DFT results

unpassivated silicon (100) in the p(2×2) tilted-dimer structure, surface Si atom (bonded to 3 Si, and to O of the adsorbate; 0.5 Å below the adsorbate-free surface's top heavy atom) beside intact adsorbed MeOH, coverage 0.85 per nm² by r2SCAN ΔSCF on r2SCAN+rVV10 geometries -> BE(Si 2p3/2) relative to E_vac of the surface prior to adsorption (single-line experimental calibration) 105.22 eV, Si 2p3/2 binding energy shift relative to the substrate peak 0.97 eV, Si 2p3/2 CLS in the initial-state approximation, relative to the substrate peak 0.83 eV, Si 2p3/2 XPS shift due to final-state effects, measured from the substrate's own peak 0.14 eV
gaseous trimethoxy(phenyl)silane (SiPh(OMe)3), Si atom (bonded to 3 O and C), isolated molecule by r2SCAN ΔSCF on r2SCAN+rVV10 geometries -> Si 2p3/2 photoelectron peak position on a vacuum-referenced binding-energy scale calibrated with one experimental line 107.12 eV, XPS chemical shift of Si 2p3/2 vs. Si bonded to 4 H in SiH4(g) 0.02 eV, Si 2p3/2 XPS shift due to initial-state effects, relative to Si with 4 bonded H neighbors in SiH4 vapor 0.45 eV, screening contribution to the Si 2p3/2 binding energy shift with respect to Si bound to 4 H atoms in gaseous SiH4 -0.43 eV
Si-terminated bare CoSi2(111) surface (outermost trilayer Si-Co-Si), surface Si atom (bonded to 3 Co and Si, and to N of the adsorbate; 0.1 Å above the adsorbate-free surface's top heavy atom) beside reacted SiH3(NEt2) (split into C4H12NSi (on Co and Si) and H (on Co and Si)), coverage 0.91 per nm² by RPBE ΔSCF on r2SCAN+rVV10 geometries (remark: its lab check passed, but had no case like this; other products may be lower) -> Fermi-referenced Si 2p3/2 XPS binding energy calibrated to a single measured peak 99.61 eV, Si 2p3/2 binding energy shift relative to the substrate peak 0.11 eV
a-Si3N4 surface at coverages of 4.3 nm⁻² for NH2 and 4.3 nm⁻² for NH, surface Si atom (bonded to 4 N; 3.6 Å below the adsorbate-free surface's top heavy atom) beside reacted CF3COOH (split into C2F3O2 (on Si) and H (on N)), coverage 0.86 per nm² by PBEsol ΔSCF on r2SCAN+rVV10 geometries (remark: its lab check passed, but had no case like this; one small patch, and a learned potential made the glass; the surface is metastable, as it has a lower form; other products may be lower) -> BE(Si 2p3/2) relative to E_vac of the surface prior to adsorption (single-line experimental calibration) 105.39 eV, Si 2p3/2 binding energy shift relative to the substrate peak 0.28 eV
NiSi(010) (clean surface, Pnma indexing, b = shortest axis), Si atom (bonded to 4 Cl, and to Si of the surface) of intact adsorbed SiCl4, coverage 0.89 per nm² by RPBE ΔSCF on r2SCAN+rVV10 geometries (remark: its lab check passed, but had no case like this; the thin slab distorts; the surface is metastable, as it has a lower form; at best metastable, as a reacted form is lower) -> Fermi-referenced Si 2p3/2 XPS binding energy calibrated to a single measured peak 101.83 eV, Si 2p3/2 binding energy shift relative to the substrate peak 2.16 eV
clean amorphous InGaZnO4 surface, Si atom (bonded to 3 H and N; Si-N 1.74 Å) of intact adsorbed trisilylamine, coverage 0.86 per nm² by PBEsol ΔSCF on r2SCAN+rVV10 geometries (remark: its lab check passed, but had no case like this; one small patch, and a learned potential made the glass; at best metastable, as a reacted form is lower) -> BE(Si 2p3/2) relative to E_vac of the surface prior to adsorption (single-line experimental calibration) 106.84 eV
amorphous SiO2 after drying, with 1.4 free OH/nm² and exposed, strained Si centers, surface Si atom (bonded to 3 O, and to O of the adsorbate; 1.3 Å below the adsorbate-free surface's top heavy atom) beside reacted AlMe2(OiPr) (inserted into a surface Si-O bond), coverage 0.69 per nm² by PBEsol ΔSCF on r2SCAN+rVV10 geometries (remark: its lab check passed, but had no case like this; one small patch, and a learned potential made the glass; the surface is metastable, as it has a lower form; other products may be lower) -> BE(Si 2p3/2) relative to E_vac of the surface prior to adsorption (single-line experimental calibration) 109.14 eV, Si 2p3/2 binding energy shift relative to the substrate peak 0.57 eV
clean Ru(0001), Si atom (in SiH; bonded to H, and to 3 Ru of the surface; one of 2 alike) of reacted Si2H6 (split into H2Si2 (on Ru) and 4 × H (on Ru)), coverage 0.99 per nm² by PBEsol ΔSCF on r2SCAN+rVV10 geometries (remark: its lab check passed, but had no case like this; other products may be lower) -> Fermi-referenced Si 2p3/2 XPS binding energy calibrated to a single measured peak 99.49 eV